Computed values

Crystal	Space group	System	Theory	Result	measured
w-BN	P6_3mc, hexagonal	[11-20], [1-100] shear strain component = +2.25%	HSE06+BSE	binding energy of the lowest direct exciton 0.454 eV; refractive index at 589 nm with excitons 2.199	unstrained BN (4-coordinated): refractive index = 2.117 (at 589 nm); unstrained BN (hBN, P63/mmc): exciton binding energy = 149 meV, or 0.149 eV (single crystal, optical absorption and cathodoluminescence)
tetragonal Y2O2Te	I4/mmm, tetragonal	biaxial ε_∥ = -1.6%, (110) plane	HSE06+BSE	binding energy of the lowest direct exciton 0.392 eV; energy of the lowest bright exciton 2.641 eV; refractive index at 589 nm with excitons 2.983	-
hexagonal BCl3	P6_3/m, hexagonal	pressure: 3 GPa	HSE06+BSE	binding energy of the lowest direct exciton 2.631 eV; energy of the lowest bright exciton 5.096 eV; refractive index at 589 nm with excitons 1.876	-
Ba4Hf3O10	I4/mmm	-	HSE06+BSE	binding energy of the lowest direct exciton 0.468 eV; energy of the lowest bright exciton 4.844 eV; refractive index at 589 nm with excitons 2.119	-
monoclinic ScInSe2O6F2	Pm, monoclinic	-	HSE06+BSE	binding energy of the lowest direct exciton 1.317 eV; energy of the lowest bright exciton 3.938 eV; refractive index at 589 nm with excitons 1.893	-
rhombohedral BaB2SiO6	R-3, rhombohedral	-	HSE06+BSE	binding energy of the lowest direct exciton 1.190 eV; refractive index at 589 nm with excitons 1.818	-
wurtzite BeO	P63mc	+3.6% uniaxial strain along [1-100]	HSE06+BSE	binding energy of the lowest direct exciton 0.643 eV; energy of the lowest bright exciton 8.566 eV; refractive index at 589 nm with excitons 1.795	unstrained BeO (P63mc): refractive index = 1.679 (extrapolated to infinite wavelength); unstrained BeO (wurtzite, P63mc): exciton binding energy = 175 meV, or 0.175 eV
Rb2NaAlH6	Fm-3m	-	HSE06+BSE	binding energy of the lowest direct exciton 0.613 eV; refractive index at 589 nm with excitons 1.982	-